Computed values

surface reaction Ru(CO)4(ads) → Ru(CO)3(ads) + CO(ads) on Ru(0001) at an initial CO coverage of 3.9 nm⁻², surface cell area 1.02 nm² / harmonic transition-state theory on optB88-vdW//rev-vdW-DF2 (remark: the same calculation in rev-vdW-DF2 missed its lab check on clean surfaces' barriers; a ligand is bound by another atom than usual; an adsorbed state may be short-lived; the barrier may be far too high, as the top wasn't joined to the reactant; no saddle, as the path falls straight to the products; may be too fast, as any rise to the separated fragments isn't counted) / log10 of the forward rate constant in s⁻¹ at 200 °C 11.6 / log10 of the forward rate constant in s⁻¹ at 300 °C 12.1 / log10 of the forward rate constant in s⁻¹ at 400 °C 12.4
dissociation of adsorbed CH3NH2 into adsorbed CH3NH and H on Mo/Si-terminated tetragonal MoSi2(110) / harmonic transition-state theory on rev-vdW-DF2 (remark: this method missed its lab check on barriers) / log10 of the forward rate constant in s⁻¹ at 200 °C 0.0 / log10 of the forward rate constant in s⁻¹ at 300 °C 2.3 / log10 of the forward rate constant in s⁻¹ at 400 °C 3.9 / log10 of the site-normalized backward rate constant in s⁻¹ at unit coverages, 300 °C 2.4 / common logarithm of the reaction probability per molecule striking the surface from the gas at 300 °C -3.0
loss of one Cl atom from adsorbed MoCl4 to the Mo(110) surface, leaving MoCl3* and Cl*, at a CO precoverage of 10.7 per nm², surface cell area 1.12 nm² / harmonic transition-state theory on optB88-vdW//rev-vdW-DF2 (remark: the same calculation in rev-vdW-DF2 missed its lab check on clean surfaces' barriers; it may split as it lands; a ligand has nearly left the adsorbed molecule; the saddle has no imaginary mode on a rigid slab; may be too fast, as any rise to the separated fragments isn't counted) / log10 of the forward rate constant in s⁻¹ at 200 °C 3.9 / log10 of the forward rate constant in s⁻¹ at 300 °C 5.2 / log10 of the forward rate constant in s⁻¹ at 400 °C 6.1
reaction Ir(cyclo[CCHCHCHCH])(CO)2* → Ir(CO)2* + cyclo[CCHCHCHCH]* on Si-terminated IrSi(011) (axes b < a < c) / harmonic transition-state theory on rev-vdW-DF2 (remark: this method missed its lab check on barriers; an adsorbate's ring lies on the surface, and has nearly left its metal) / log10 of the forward rate constant in s⁻¹ at 200 °C 5.3 / log10 of the forward rate constant in s⁻¹ at 300 °C 6.8 / log10 of the forward rate constant in s⁻¹ at 400 °C 7.9
CHCCHCHC* dissociation into CHCHC* and CHC* on Ir(100) / harmonic transition-state theory on r2SCAN+rVV10//rev-vdW-DF2 (remark: the same calculation in rev-vdW-DF2 missed its lab check on barriers) / log10 of the forward rate constant in s⁻¹ at 200 °C -4.8 / log10 of the forward rate constant in s⁻¹ at 300 °C -1.6 / log10 of the forward rate constant in s⁻¹ at 400 °C 0.7 / log10 of the site-normalized backward rate constant in s⁻¹ at unit coverages, 300 °C -0.1
the reaction CH3CH(CH2)NCCH3* → CH3C(CH2)NCCH3* + H* on Co/Si-terminated CoSi2(110) / harmonic transition-state theory on r2SCAN+rVV10//rev-vdW-DF2 (remark: the same calculation in rev-vdW-DF2 missed its lab check on barriers) / log10 of the forward rate constant in s⁻¹ at 200 °C 3.9 / log10 of the forward rate constant in s⁻¹ at 300 °C 5.4 / log10 of the forward rate constant in s⁻¹ at 400 °C 6.5
the reaction CHC* → C2* + H* on Al-terminated D023-ZrAl3(110) / harmonic transition-state theory on rev-vdW-DF2 (remark: this method missed its lab check on barriers) / log10 of the forward rate constant in s⁻¹ at 200 °C 5.0 / log10 of the forward rate constant in s⁻¹ at 300 °C 6.5 / log10 of the forward rate constant in s⁻¹ at 400 °C 7.5 / log10 of the site-normalized backward rate constant in s⁻¹ at unit coverages, 300 °C 8.3
reaction Si2H6* → 2 SiH3* on Ni/Si-terminated NiSi(111) precovered with 1.9 Me-amd per nm², 1.54 nm² cell, Me-amd: N,N'-dimethylacetamidinate / harmonic transition-state theory on RPBE//rev-vdW-DF2 (remark: an adsorbed state may be short-lived; the search may have missed a lower arrangement of the layer; the barrier may be far too high, as the top wasn't joined to the reactant; getting through the layer probably has a higher barrier; no saddle, as the path falls straight to the products; the reactant is unbound in this method, so this means little) / log10 of the forward rate constant in s⁻¹ at 200 °C 8.3 / log10 of the forward rate constant in s⁻¹ at 300 °C 8.6 / log10 of the forward rate constant in s⁻¹ at 400 °C 8.8
elementary step H2* → 2 H* on the Al/Rh-terminated (110) surface of RhAl bearing 6.9 preadsorbed Cl per nm², surface cell area 1.01 nm² / harmonic transition-state theory on RPBE//rev-vdW-DF2 / log10 of the forward rate constant in s⁻¹ at 200 °C 12.8 / log10 of the forward rate constant in s⁻¹ at 300 °C 12.9 / log10 of the forward rate constant in s⁻¹ at 400 °C 12.9 / log10 of the site-normalized backward rate constant in s⁻¹ at unit coverages, 300 °C 11.1
CH2CH2I* dissociation to C2H4* + I* at the (111) surface of platinum / harmonic transition-state theory on optB88-vdW//rev-vdW-DF2 (remark: the same calculation in rev-vdW-DF2 missed its lab check on barriers) / log10 of the forward rate constant in s⁻¹ at 200 °C 12.7 / log10 of the forward rate constant in s⁻¹ at 300 °C 12.8 / log10 of the forward rate constant in s⁻¹ at 400 °C 12.9 / log10 of the site-normalized backward rate constant in s⁻¹ at unit coverages, 300 °C 0.7
the reaction Ta(CH3O)2(NH2)* → Ta(CH3O)2(NH)* + H* on N-terminated ε-TaN(10-11) / harmonic transition-state theory on optB88-vdW//rev-vdW-DF2 (remark: the same calculation in rev-vdW-DF2 missed its lab check on barriers; the barrier may be too low, as DFT didn't follow the whole path) / log10 of the forward rate constant in s⁻¹ at 200 °C 8.8 / log10 of the forward rate constant in s⁻¹ at 300 °C 9.7 / log10 of the forward rate constant in s⁻¹ at 400 °C 10.3 / log10 of the site-normalized backward rate constant in s⁻¹ at unit coverages, 300 °C -5.4
reaction Rh(hfac)(CO)2* → Rh(CO)2* + hfac* on Rh(111) precovered with 15.9 Zn per nm², 1.57 nm² cell, hfac: hexafluoroacetylacetonate / harmonic transition-state theory on r2SCAN+rVV10//rev-vdW-DF2 (remark: the same calculation in rev-vdW-DF2 missed its lab check on clean surfaces' barriers; the slab's lower magnetic state isn't used; may be too fast, as any rise to the separated fragments isn't counted) / log10 of the forward rate constant in s⁻¹ at 200 °C 9.8 / log10 of the forward rate constant in s⁻¹ at 300 °C 10.5 / log10 of the forward rate constant in s⁻¹ at 400 °C 11.0 / common logarithm of the reaction probability per molecule striking the surface from the gas at 300 °C 0.0